First-principles data

Compound & Case & Functional & Remark & IR intensity loss per cell (equivalent single line of the same peak height) [km/mol] \\
\hline
otherwise H-passivated (110) surface of Si & loss peak (mostly the Si-H stretch of SiH bonded to three Si) in the infrared difference spectrum (after less before, reacting groups only, field normal to the surface, 20 cm-1 line width) of the step SiH2Cl2(g) → SiH2Cl* + Cl* (at two bonded surface atoms (bare Si and bare Si)), computational cell 1.3 nm² in area & r2SCAN+rVV10 & not checked against measurements; this method's intensities are noisy on Si and Ge, and weak ones by twofold or more; the product may have lower forms & 13 \\
α-cristobalite SiO$_2$(101) surface with 4.9 single silanol groups per nm² & loss peak (mostly the O-H stretch of weakly hydrogen-bonded OH bonded to Si; the lower in wavenumber of 2 such) in the infrared difference spectrum (after less before, reacting groups only, field normal to the surface, 20 cm-1 line width) of the step O-HfCl3* + N2H4 → O-HfCl2(NHNH2)* + HCl (earlier: HfCl4 binds at O-H and loses Cl as HCl), computational cell 1.6 nm² in area & r2SCAN+rVV10 & not checked against measurements; the product may have lower forms & 110 \\